Calculated properties

HISS predicts that a Si vacancy with added 3 H near the interface of SiO2 on the polar faces of 4H-SiC (in the 4H-SiC, 3.2 Å away from interface 1 with SiO2, Si face (0001)) (remark: one site in one model; the defect moves or rebonds away from this site; not checked against measurements) has an energy released on binding 3 free H atoms at constant charge +1 of 10.09 eV, an energy released on binding 3 free H atoms at constant charge 0 of 13.13 eV, a binding energy (positive if bound) relative to 3 free H atoms (Fermi level at the VBM of 4H-SiC) of 9.09 eV and a binding energy (positive if bound) relative to 3 free H atoms (Fermi level at mid-gap of 4H-SiC) of 12.28 eV. r2SCAN+rVV10 gives the band of the antisymmetric Si-F stretch of F bonded to Si (one mode per cell) on amorphous SiO2 surface with 4.1 fluorine atoms per square nanometer (lateral cell size 1.5 nm²) (remark: such values missed their lab check in r2SCAN+rVV10; one small patch, and a learned potential made the glass) a harm. freq. of 1002 cm^-1. ωB97M-V//r2SCAN+rVV10 predicts that the reaction BuNH2 → C4H10N* + H* (by N-H scission; BuNH2 = butylamine) on amorphous Al2O3 with 7.2 OH/nm² (lateral cell area: 1.11 nm²) (remark: r2SCAN+rVV10 missed its lab check on barriers; one patch of a glass that a learned potential made; the slab has a lower form) has an energy barrier with respect to the adsorbed state of 1.45 eV and a transition-state energy relative to the separated reactants of -0.29 eV. PBEsol (partly with r2SCAN force constants) + T-matrix and Boltzmann transport predicts that a vacancy on O's site in ZnInGaO4 (R3m) (ordered model, (1 Zn + 3 In)-coordinated O site, neutral, 1e20 defects/cm³) (remark: the same calculation in r2SCAN missed its lab check; the real, disordered material conducts heat much less well; a lower structure may have been missed; this charge state may not be the stable one) has a mean defect-induced phonon scattering rate at 0.5 THz of 0.19 ns⁻¹, a mean defect-induced phonon scattering rate at 1 THz of 5.1 ns⁻¹, a mean defect-induced phonon scattering rate at 1.5 THz of 220 ns⁻¹, a mean defect-induced phonon scattering rate at 2 THz of 71 ns⁻¹, a mean defect-induced phonon scattering rate at 3 THz of 48 ns⁻¹ and a mean defect-induced phonon scattering rate at 4 THz of 56 ns⁻¹. optB88-vdW//r2SCAN+rVV10 predicts that WCl5 adsorbed on amorphous HfO2 with 6.7 OH/nm² (lateral cell area: 1.19 nm²) (remark: not checked against measurements; includes a rearrangement of the surface; one patch of a glass that a learned potential made) has a molecular adsorption energy, E(surface + molecule) − E(surface) − E(molecule) of -2.83 eV. harmonic transition-state theory on optB88-vdW//rev-vdW-DF2 predicts that the elementary step CH3C(C)CHC(CH2)CH3* + O* → CH3C(C)CHC(CH)CH3* + OH* on Ru(0001) (remark: the same calculation in rev-vdW-DF2 missed its lab check on barriers) has a log10(k_f/s⁻¹) at 200 °C, per site at unit coverages of -2.2, a log10(k_f/s⁻¹) at 300 °C, per site at unit coverages of 0.5, a log10(k_f/s⁻¹) at 400 °C, per site at unit coverages of 2.4 and a log10 of the reverse rate constant in s⁻¹ at 300 °C, per site at unit coverages of 2.2. DFT-PBEsol gives a single Cu adatom on a single pseudomorphic layer of Nb on Mo(110) (remark: the same calculation in r2SCAN+rVV10 missed its lab check on metal adatoms; the added element's arrangement is assumed) an energy of adsorption from the free atom (negative for stable adsorption) of -3.781 eV. rev-vdW-DF2 gives the reaction Ir(chd)* + O* → Ir(cyclo[CH2CHCHCHCHCH])* + OH* on Ir(111) (chd: 1,3-cyclohexadiene) (remark: this method puts whole depositions too far uphill) a Δ_rE for separately adsorbed species of 0.17 eV. HSE06 ΔSCF on r2SCAN+rVV10 geometries gives a C atom (in C4H8O; bonded to 3 H and C) of reacted butanal (inserted into a surface Si-Si bond) on Si(100)-(2×1), with one OH and one H on each dimer, and every OH on the same side of the row (coverage 0.85 per nm²) (remark: other products may be lower) a binding energy E_b of the carbon 1s level with respect to the vacuum level of the surface without adsorbates (calibrated to one measured line) of 289.47 eV. DFT-r2SCAN predicts that an O atom (bonded to 2 Ga and 1 Zn; to 1 Ga and 2 Zn without the defect; 2.62 Å from the defect) at an O vacancy holding one H (charge -1; as H on metal; the missing O was bonded to 1 In, 1 Ga and 1 Zn; nearest metals Zn at 1.5 Å, Ga at 1.6 Å, In at 2.4 Å, Ga at 3.1 Å and Zn at 3.3 Å) in In-Ga-Zn oxide (amorphous, 1:3:2 metal atomic ratio) (remark: not checked against measurements; a learned potential made the glass; the structure isn't a minimum in HSE06; metals trap two of the electrons, and in HSE06 such forms are almost never as stable as charge +1; without the cell's charged background, about 0.2 eV higher per unit of positive charge; with the core hole its sign may differ) has an O 1s BE shift (initial state only) vs. mean O BE of the defect-free film of -0.03 eV and a ΔE_B(O 1s, initial state) with respect to the same site in the defect-free cell of -0.32 eV. rev-vdW-DF2 predicts that SiH2N(CH3)2 adsorbed on the (010) surface of NiSi with mixed Ni/Si termination (lattice parameters b < a < c) has a shortest N-Si distance (adsorbate N, surface Si) of 1.96 Å, a shortest Si-Ni distance (adsorbate Si, surface Ni) of 2.32 Å, a minimum Si(ads)-Si(surf) bond distance of 2.40 Å, a shortest H-Ni distance (adsorbate H, surface Ni) of 1.59 Å, a longest C-N bond length in the adsorbate of 1.50 Å and a d_N–Si of the adsorbed species of 1.92 Å. DFT-HSE06 predicts that an N dangling bond (backed by three Al) near the interface of Al2O3 on Al0.25Ga0.75N(0001) (1.3 Å into the Al0.25Ga0.75N from interface 2, the N face, (000-1), of Al0.25Ga0.75N against Al2O3) (remark: one site in one model; this method missed its lab check) has an isotropic 14N hyperfine splitting constant of the atom bearing the most spin density, in the 0 charge state of 25.3 MHz.